Calculated properties

We ran r2SCAN on tetragonal La3CuZn2 (P4/mmm) and found that its CIELAB lightness is 82, its a* value is -3, its b* (CIELAB color) is 0.00 and its C*_ab is 3.
When triclinic C16H15NO2 (P1) is calculated with r2SCAN+rVV10, the average net Bader charge per C atom is 0.15 e, the average net Bader charge per H atom is 0.08 e, the average net Bader charge per O atom is -1.21 e and the average net Bader charge per N atom is -1.32 e.
When triclinic InCr(BF4)F2 (P1) is calculated with r2SCAN+U, the K_0 is 15 GPa.
When tetragonal La2CuAl7 (P-4m2) is calculated with r2SCAN, the hyperbolic spectral bandwidth Δ(ħω) is 0.00 eV and the average interband ε₂ between 800 and 2500 nm is 47.